First-principles data

formula  system  theory  remark  log10[k(250 °C)/s⁻¹] for the adsorbed precursor state reacting
amorphous TiO2 with 4.1 OH per nm²  reaction [C4H12NSi]* + Ru(tmm)(CO)3 → [C4H12NSi]Ru(tmm)(CO)2* + CO (Ru(tmm)(CO)3 = tricarbonyl(trimethylenemethane)ruthenium) at a full inhibitor layer of bis(dimethylamino)dimethylsilane (bound by SiMe2(NMe2)2 + H* → SiC4H12N* + C2H7N; 2.0 per nm²), 1.46 nm² cell, gas at 10 Pa  transition-state theory on optB88-vdW//r²SCAN+rVV10  not checked against measurements; an unconfirmed saddle; one patch of a glass that a learned potential made; with estimated vibrations  -4.9
clean Ru(0001) surface  reaction Hf(OtBu)4 → C16H35HfO4* + H* (by C-H scission; Hf(OtBu)4 = tetrakis(tert-butoxo)hafnium) at a full inhibitor layer of acetylacetone (enol) (bound by Hacac → C5H7O2* + ½ H2; 2.5 per nm²), 1.57 nm² surface unit cell, gas-phase pressure of 10 Pa  transition-state theory on rev-vdW-DF2//r²SCAN+rVV10  not checked against measurements; the inhibitors move aside, over an unknown barrier; with estimated vibrations  -6.5